reaction Mo(N(CH3)2)* → Mo* + N(CH3)2* on Mo/N-terminated β-Mo2N(001); rev-vdW-DF2; d(Mo–N) at the transition state for the bond being cleaved 2.93 Å; ν_imag of the transition state (magnitude, slab frozen) 72 1/cm; q_Bader(ads) at the TS -0.43 e; ΔE_ZPE‡ for the forward reaction -0.08 eV
reaction Mo((CH3)3CN)2(N(CH3)2)2* → Mo((CH3)3CN)2(N(CH3)2)* + N(CH3)2* on Mo(110) precovered with 4.6 NH per nm², 1.75 nm² surface supercell; rev-vdW-DF2; d(Mo–N) at the transition state for the bond being cleaved 2.64 Å; ν_imag of the transition state (magnitude, slab frozen) 202 1/cm; q_Bader(ads) at the TS -1.75 e; ΔE_ZPE‡ for the forward reaction -0.03 eV